| Compound | Symmetry | System | Method | Remark | Marcus capture barrier (hole capture at charge -1) [eV] |
|---|---|---|---|---|---|
| monoclinic hafnium(IV) oxide | P21/c, No. 14 | nitrogen in an interstitial position paired with hydrogen in an interstitial position, μ_tot(q = 0) = 0 μB, μ_tot(q = -1) = 1 μB | r2SCAN meta-GGA | one charge is never the lowest (negative U); the host also self-traps holes; from an extrapolated curve; such barriers missed their lab check, and real ones can be far lower | 0.00 |